Computed values

At the RPBE ΔSCF on r2SCAN+rVV10 geometries level, an N atom (in C10H24N3W; bonded to C and W, and to Mo of the surface) of reacted W(NtBu)2(NMe2)2 (split into C10H24N3W (on Mo) and C2H6N (on Mo)) on adsorbate-free Mo (110) facet (adsorbed at an areal density of 0.65/nm²) (remark: not checked against measurements; other products may be lower) shows a core-level N 1s binding-energy shift (relative to N bonded to C and W in gaseous W(NtBu)2(NMe2)2, after adding the adsorbate-free surface's work function) of -0.20 eV. At the r2SCAN ΔSCF level, H at an interstitial site next to Sc substituting for Al in wurtzite AlN (space group P63mc, #186) (charge +1, atom: N with 1 H at 1.03 Å, 3 Al at 1.96 to 1.99 Å and 1 Sc at 2.13 Å, 1.0 Å from the defect) (remark: such values missed their lab check) shows a N 1s core-level shift relative to the perfect crystal of 2.14 eV, a N 1s initial-state CLS vs. defect-free bulk of 1.99 eV and a core-hole screening component of the nitrogen 1s XPS chemical shift vs. the defect-free crystal of 0.15 eV. According to PBEsol ΔSCF on r2SCAN+rVV10 geometries, an N atom (in H6NSi2; bonded to 2 Si, and to Ti of the surface) of the adsorbed product of the step SiH3(NSi2H6) → SiH3* + NSi2H6* on bare TiN(100) (coverage 0.86 per nm²) (remark: not checked against measurements; the program warned about the relaxation's electronic state; the product may have lower forms) has a XPS chemical shift of N 1s vs. N bonded to 3 Si in SiH3(NSi2H6)(g) (adsorbate-free surface work function added) of -3.30 eV. According to PBEsol ΔSCF on r2SCAN+rVV10 geometries, an N atom (in a molecule with no bond to the surface; bonded to H and 2 Si; accepting an H bond from O, donating an H bond to O) of intact adsorbed SiMe3(NHSiMe3) on amorphous HfO2 with 6.7 OH groups/nm² (adsorbed at an areal density of 0.84/nm²) (remark: not checked against measurements; one small patch, and a learned potential made the glass) has a N 1s core-level binding energy shift relative to N bonded to H and 2 Si in SiMe3(NHSiMe3) vapor of -0.57 eV.